First-principles data

Within PBEsol, rhombohedral CuGaO2 in R-3m, #166 (in the CuInO2 lattice) is found to have a near-Fermi-level density of states (DOS, window half-width ≈ 0.2 eV) of 0.276 states/eV per atom, a Fermi velocity averaged over the Fermi surface of 1.200 10⁵ m/s, a C11 of 50.00 GPa, a C12 of 41.72 GPa, a C13 of 26.53 GPa and a C33 of 250.1 GPa.